DFT results

At the transition-state theory on optB88-vdW//r2SCAN+rVV10 level, the reaction Si-H* + Hf(MeCp)2Me(OMe) → Si-OMe* + HfH(MeCp)2Me (Hf(MeCp)2Me(OMe) = methoxo(methyl)bis(methylcyclopentadienyl)hafnium) on α-cristobalite SiO2(101) with 4.9 Si-H per nm² (1.63 nm² cell, gas at 10 Pa) (remark: not checked against measurements) shows a log10 of the rate constant of desorption of the gaseous product in s⁻¹ (250 °C) of 12.4.